Computed values

* O vacancy with 2 Al in place of Hf and Zr beside it near the interface of orthorhombic Hf0.5Zr0.5O2(100) on amorphous SiO2, in o-Hf0.5Zr0.5O2, 0.3 Å away from interface 1: TASK (remark: one site in one model; shallow levels aren't counted) lowest-energy charge state with the Fermi level at the valence-band maximum of orthorhombic Hf0.5Zr0.5O2 2 e, equilibrium defect charge state for EF at the orthorhombic Hf0.5Zr0.5O2 CBM -2 e